DFT results

Gd3NbO7(100)/Ca2Si(011) by r²SCAN+rVV10 with HSE06 band edges (remark: 4f levels left out) => valence offset (film less substrate) -3.04 eV, conduction offset (film less substrate) 0.539 eV
4H SiC(0001)A/Ba3Nb2O8(0001) by r²SCAN+rVV10 with HSE06 band edges => valence offset (film less substrate) 3.20 eV, conduction offset (film less substrate) 0.156 eV
C2/m Sc2Si2O7(110) on R-3m Sr3P2O8(0001) by r²SCAN+rVV10 with HSE06 band edges => valence offset (film less substrate) -0.721 eV, conduction offset (film less substrate) -1.87 eV
AlInN2(100) [wurtzite (11-20)]/TiO2(101) [I4_1/amd] by r²SCAN+rVV10 with HSE06 band edges => valence offset (film less substrate) 2.28 eV, conduction offset (film less substrate) 1.20 eV
rhombohedral Ga2O3(01-12)/Rb2PtC2(10-10) by r²SCAN+rVV10 with HSE06 band edges => valence offset (film less substrate) -4.69 eV, conduction offset (film less substrate) -1.54 eV
InGaAs2(100) [zincblende (110)]/Ba2NF(10-14) by r²SCAN+rVV10 with HSE06 band edges => valence offset (film less substrate) 0.456 eV, conduction offset (film less substrate) -0.824 eV
Fm-3m BaS(100) on P3221 SiO2(01-11) by r²SCAN+rVV10 with HSE06 band edges => valence offset (film less substrate) 2.36 eV, conduction offset (film less substrate) -2.44 eV
LiCoO2(10-14)/HoN(100), coincidence cell 2 by r²SCAN+rVV10 with HSE06 band edges (remark: 4f levels left out) => valence offset (film less substrate) -2.04 eV, conduction offset (film less substrate) 1.39 eV
P63/mmc MoSe2(0001) on Fm-3m LiI(111), fit 2 by r²SCAN+rVV10 with HSE06 band edges => valence offset (film less substrate) 0.286 eV, conduction offset (film less substrate) -3.28 eV
Mg2SiO4(010)/HgCdTe2(100) [zincblende (110)] by r²SCAN+rVV10 with HSE06 band edges => valence offset (film less substrate) -2.72 eV, conduction offset (film less substrate) 3.62 eV
PrNbO4(110)/Si(111), coincidence cell 3 by r²SCAN+rVV10 with HSE06 band edges (remark: 4f levels left out) => valence offset (film less substrate) -2.16 eV, conduction offset (film less substrate) 1.96 eV
P21 Te2O5(100) on P-3m1 Mg3Sb2(0001), fit 2 by r²SCAN+rVV10 with HSE06 band edges => valence offset (film less substrate) -3.16 eV, conduction offset (film less substrate) -0.344 eV
rhombohedral InSe(0001)/LuVO4(100) by r²SCAN+rVV10 with HSE06 band edges => valence offset (film less substrate) 3.05 eV, conduction offset (film less substrate) -0.247 eV
YN(100)/MgSb2O6(001) by r²SCAN+rVV10 with HSE06 band edges => valence offset (film less substrate) 1.96 eV, conduction offset (film less substrate) -0.249 eV
Fd-3m Ca2Nb2O7(110) on Pbcn MgTe2O5(001) by r²SCAN+rVV10 with HSE06 band edges => valence offset (film less substrate) -0.730 eV, conduction offset (film less substrate) -1.07 eV
Fm-3m AgCl(100) on P21/c Bi2O3(10-1) by r²SCAN+rVV10 with HSE06 band edges => valence offset (film less substrate) -0.0243 eV, conduction offset (film less substrate) -0.725 eV